DFT results

## ZnSiSb2 (space group I-42d)
Boltzmann equation in r2SCAN+rVV10 results
ratio of coherence conductivity κc to total lattice thermal conductivity κL at 300 K (BTE with the r2SCAN functional): 0.62 %
ratio of κL in the most conductive direction to that in the least conductive at 300 K (Boltzmann transport, r²SCAN): 1.07
lowest directional κL at 300 K (r2SCAN, phonon BTE): 20.45 W/mK
mean phonon Γ/ω at 300 K (r2SCAN BTE): 0.56 %
directionally averaged lattice thermal conductivity κL at 300 K from the r2SCAN phonon BTE: 21.33 W/mK

## Al2(CN2)3 (space group R-3c)
Boltzmann equation in r2SCAN results
ratio of coherence conductivity κc to total lattice thermal conductivity κL at 300 K (BTE with the r2SCAN functional): 4.69 %
lattice thermal conductivity anisotropy κ_max/κ_min at 300 K (r2SCAN): 1.48
lowest directional κL at 300 K (r2SCAN): 12.83 W/mK
mean phonon Γ/ω (r2SCAN, 300 K): 1.1 %
directionally averaged lattice thermal conductivity κL at 300 K from the r2SCAN phonon BTE: 14.89 W/mK

## half-Heusler BiLaPd
Boltzmann equation in r2SCAN results
ratio of coherence conductivity κc to total lattice thermal conductivity κL at 300 K (BTE with the r2SCAN functional): 1.88 %
ratio of κL in the most conductive direction to that in the least conductive at 300 K (Boltzmann transport, r²SCAN): 1.00
lowest directional κL at 300 K (r2SCAN, phonon BTE): 2.66 W/mK
mean phonon Γ/ω (r2SCAN, 300 K): 1.3 %
directionally averaged lattice thermal conductivity κL at 300 K from the r2SCAN phonon BTE: 2.66 W/mK

## Ga4GeSb2Te (space group I-42m)
Boltzmann equation in r2SCAN+rVV10 results
ratio of coherence conductivity κc to total lattice thermal conductivity κL at 300 K (BTE with the r2SCAN functional): 0.77 %
ratio of κL in the most conductive direction to that in the least conductive at 300 K (Boltzmann transport, r²SCAN): 1.14
lowest directional κL at 300 K (r2SCAN, phonon BTE): 12.35 W/mK
mean phonon Γ/ω at 300 K (r2SCAN BTE): 0.76 %
directionally averaged lattice thermal conductivity κL at 300 K from the r2SCAN phonon BTE: 13.47 W/mK

## B20 RuGe (space group P213)
Boltzmann equation in r2SCAN results
ratio of coherence conductivity κc to total lattice thermal conductivity κL at 300 K (BTE with the r2SCAN functional): 1.71 %
ratio of κL in the most conductive direction to that in the least conductive at 300 K (Boltzmann transport, r²SCAN): 1.00
lowest directional κL at 300 K (r2SCAN, phonon BTE): 8.95 W/mK
mean phonon Γ/ω at 300 K (r2SCAN BTE): 0.71 %
average lattice thermal conductivity at 300 K (r2SCAN): 9 W/mK

## Ti3Sn7O20 (space group Cmmm)
Boltzmann equation in r2SCAN results
ratio of coherence conductivity κc to total lattice thermal conductivity κL at 300 K (BTE with the r2SCAN functional): 5.13 %
ratio of κL in the most conductive direction to that in the least conductive at 300 K (Boltzmann transport, r²SCAN): 1.28
lowest directional κL at 300 K (r2SCAN, phonon BTE): 14.61 W/mK
mean phonon Γ/ω at 300 K (r2SCAN BTE): 1.45 %
directionally averaged lattice thermal conductivity κL at 300 K from the r2SCAN phonon BTE: 16.26 W/mK
average lattice thermal conductivity at 300 K for a grain size of 20 nm (r2SCAN): 5.65 W/mK

## CuIn3P2Te2 (space group P-4m2)
Boltzmann equation in r2SCAN results
ratio of coherence conductivity κc to total lattice thermal conductivity κL at 300 K (BTE with the r2SCAN functional): 0.42 %
ratio of κL in the most conductive direction to that in the least conductive at 300 K (Boltzmann transport, r²SCAN): 1.68
lowest directional κL at 300 K (r2SCAN, phonon BTE): 7.57 W/mK
mean phonon Γ/ω at 300 K (r2SCAN BTE): 0.74 %
directionally averaged lattice thermal conductivity κL at 300 K from the r2SCAN phonon BTE: 10.99 W/mK

## Ra2Sc2O5 (space group Pbam)
Boltzmann equation in r2SCAN results
ratio of coherence conductivity κc to total lattice thermal conductivity κL at 300 K (BTE with the r2SCAN functional): 7.75 %
ratio of κL in the most conductive direction to that in the least conductive at 300 K (Boltzmann transport, r²SCAN): 1.19
lowest directional κL at 300 K (r2SCAN, phonon BTE): 4.48 W/mK
mean phonon Γ/ω at 300 K (r2SCAN BTE): 2.23 %
average lattice thermal conductivity at 300 K (r2SCAN): 4.84 W/mK

## hafnium disulphide (space group P-3m1)
Boltzmann equation in r2SCAN+rVV10 results
ratio of coherence conductivity κc to total lattice thermal conductivity κL at 300 K (BTE with the r2SCAN functional): 1.00 %
mean phonon Γ/ω at 300 K (r2SCAN BTE): 2.80 %

## ordered Cd0.8Zn0.2S (space group R3m)
Boltzmann equation in r2SCAN results
ratio of coherence conductivity κc to total lattice thermal conductivity κL at 300 K (BTE with the r2SCAN functional): 1.55 %
ratio of κL in the most conductive direction to that in the least conductive at 300 K (Boltzmann transport, r²SCAN): 1.12
lowest directional κL at 300 K (r2SCAN, phonon BTE): 6.96 W/mK
mean phonon Γ/ω (r2SCAN, 300 K): 1.5 %
directionally averaged lattice thermal conductivity κL at 300 K from the r2SCAN phonon BTE: 7.54 W/mK

## Mg2O3V (space group P-3m1)
Boltzmann equation in r2SCAN results
ratio of coherence conductivity κc to total lattice thermal conductivity κL at 300 K (BTE with the r2SCAN functional): 0.88 %
mean phonon Γ/ω at 300 K (r2SCAN BTE): 0.60 %

## BrCuSe3 (space group Pmna)
Boltzmann equation in r2SCAN+rVV10 results
ratio of coherence conductivity κc to total lattice thermal conductivity κL at 300 K (BTE with the r2SCAN functional): 13.28 %
ratio of κL in the most conductive direction to that in the least conductive at 300 K (Boltzmann transport, r²SCAN): 2.16
lowest directional κL at 300 K (r2SCAN, phonon BTE): 0.64 W/mK
mean phonon Γ/ω at 300 K (r2SCAN BTE): 3.84 %
directionally averaged lattice thermal conductivity κL at 300 K from the r2SCAN phonon BTE: 1.04 W/mK

## ZnScGaO4 (space group R3m)
Boltzmann equation in r2SCAN results
ratio of coherence conductivity κc to total lattice thermal conductivity κL at 300 K (BTE with the r2SCAN functional): 1.84 %
ratio of κL in the most conductive direction to that in the least conductive at 300 K (Boltzmann transport, r²SCAN): 1.71
lowest directional κL at 300 K (r2SCAN): 9.90 W/mK
mean phonon Γ/ω at 300 K (r2SCAN BTE): 1.94 %
directionally averaged lattice thermal conductivity κL at 300 K from the r2SCAN phonon BTE: 14.60 W/mK

## Al5As3Se3 (space group Pmm2)
Boltzmann equation in r2SCAN+rVV10 results
ratio of coherence conductivity κc to total lattice thermal conductivity κL at 300 K (BTE with the r2SCAN functional): 0.57 %
ratio of κL in the most conductive direction to that in the least conductive at 300 K (Boltzmann transport, r²SCAN): 2.44
lowest directional κL at 300 K (r2SCAN, phonon BTE): 9.78 W/mK
mean phonon Γ/ω at 300 K (r2SCAN BTE): 0.48 %
mean phonon thermal conductivity κph at 300 K calculated using r2SCAN with van der Waals corrections: 15.6 W/mK

## MgZn3Se4 (space group I-42m)
Boltzmann equation in r2SCAN+rVV10 results
ratio of coherence conductivity κc to total lattice thermal conductivity κL at 300 K (BTE with the r2SCAN functional): 1.02 %
ratio of κL in the most conductive direction to that in the least conductive at 300 K (Boltzmann transport, r²SCAN): 1.01
lowest directional κL at 300 K (r2SCAN, phonon BTE): 13.00 W/mK
mean phonon Γ/ω at 300 K (r2SCAN BTE): 0.92 %
directionally averaged lattice thermal conductivity κL at 300 K from the r2SCAN phonon BTE: 13.06 W/mK

## PbS2 (space group P-3m1)
Boltzmann equation in r2SCAN+rVV10 results
ratio of coherence conductivity κc to total lattice thermal conductivity κL at 300 K (BTE with the r2SCAN functional): 2.12 %
ratio of κL in the most conductive direction to that in the least conductive at 300 K (Boltzmann transport, r²SCAN): 4.37
lowest directional κL at 300 K (r2SCAN, phonon BTE): 1.26 W/mK
mean phonon Γ/ω at 300 K (r2SCAN BTE): 3.74 %
mean phonon thermal conductivity κph at 300 K calculated using r2SCAN with van der Waals corrections: 4.1 W/mK

## Ba5In4S7Te4 (space group Imm2)
Boltzmann equation in r2SCAN results
ratio of coherence conductivity κc to total lattice thermal conductivity κL at 300 K (BTE with the r2SCAN functional): 10.27 %
ratio of κL in the most conductive direction to that in the least conductive at 300 K (Boltzmann transport, r²SCAN): 2.96
lowest directional κL at 300 K (r2SCAN, phonon BTE): 0.65 W/mK
mean phonon Γ/ω at 300 K (r2SCAN BTE): 2.27 %
directionally averaged lattice thermal conductivity κL at 300 K from the r2SCAN phonon BTE: 1.16 W/mK

## γ-diindium triselenide
Boltzmann equation in r2SCAN+rVV10 results
ratio of coherence conductivity κc to total lattice thermal conductivity κL at 300 K (BTE with the r2SCAN functional): 12.08 %
ratio of κL in the most conductive direction to that in the least conductive at 300 K (Boltzmann transport, r²SCAN): 1.02
lowest directional κL at 300 K (r2SCAN, phonon BTE): 1.26 W/mK
mean phonon Γ/ω at 300 K (r2SCAN BTE): 3.01 %
directionally averaged lattice thermal conductivity κL at 300 K from the r2SCAN phonon BTE: 1.27 W/mK
observed: In2Se3 (α): thermal conductivity 1.05 W/(m K) (300 K)

## InS3Si (space group P-31m)
Boltzmann equation in r2SCAN+rVV10 results
ratio of coherence conductivity κc to total lattice thermal conductivity κL at 300 K (BTE with the r2SCAN functional): 2.70 %
ratio of κL in the most conductive direction to that in the least conductive at 300 K (Boltzmann transport, r²SCAN): 3.31
κ_lat along the lowest-conductivity axis (T = 300 K, r2SCAN+rVV10): 2.07 W/mK
r2SCAN+vdW average phonon linewidth-to-frequency ratio at 300 K: 1.9 %

## chalcopyrite lithium selenogallate
Boltzmann equation in r2SCAN+rVV10 results
ratio of coherence conductivity κc to total lattice thermal conductivity κL at 300 K (BTE with the r2SCAN functional): 1.24 %
ratio of κL in the most conductive direction to that in the least conductive at 300 K (Boltzmann transport, r²SCAN): 1.47
lowest directional κL at 300 K (r2SCAN, phonon BTE): 8.93 W/mK
mean phonon Γ/ω at 300 K (r2SCAN BTE): 0.89 %
directionally averaged lattice thermal conductivity κL at 300 K from the r2SCAN phonon BTE: 10.34 W/mK

## Cu2Te3Y (space group C2/m)
Boltzmann equation in r2SCAN results
ratio of coherence conductivity κc to total lattice thermal conductivity κL at 300 K (BTE with the r2SCAN functional): 6.42 %
mean phonon Γ/ω at 300 K (r2SCAN BTE): 2.61 %

## bridgmanite (magnesium metasilicate)
Boltzmann equation in r2SCAN results
ratio of coherence conductivity κc to total lattice thermal conductivity κL at 300 K (BTE with the r2SCAN functional): 5.24 %
ratio of κL in the most conductive direction to that in the least conductive at 300 K (Boltzmann transport, r²SCAN): 1.09
lowest directional κL at 300 K (r2SCAN, phonon BTE): 15.13 W/mK
mean phonon Γ/ω at 300 K (r2SCAN BTE): 1.16 %
directionally averaged lattice thermal conductivity κL at 300 K from the r2SCAN phonon BTE: 15.90 W/mK
average lattice thermal conductivity at 300 K for a grain size of 20 nm (r2SCAN): 6.6 W/mK
observed: thermal conductivity 5.1 W/(m K) (perovskite, 300 K, dense body)

## AgPd2Se3 (space group P-3m1)
Boltzmann equation in r2SCAN results
ratio of coherence conductivity κc to total lattice thermal conductivity κL at 300 K (BTE with the r2SCAN functional): 15.34 %
mean phonon Γ/ω at 300 K (r2SCAN BTE): 2.98 %

## rhombohedral aluminium carbide
Boltzmann equation in r2SCAN+rVV10 results
ratio of coherence conductivity κc to total lattice thermal conductivity κL at 300 K (BTE with the r2SCAN functional): 1.16 %
ratio of κL in the most conductive direction to that in the least conductive at 300 K (Boltzmann transport, r²SCAN): 1.02
lowest directional κL at 300 K (r2SCAN, phonon BTE): 28.82 W/mK
mean phonon Γ/ω at 300 K (r2SCAN BTE): 1.17 %
directionally averaged lattice thermal conductivity κL at 300 K from the r2SCAN phonon BTE: 29.28 W/mK
r²SCAN+rVV10 κl,avg at T = 300 K and grain size d = 20 nm: 9.84 W/mK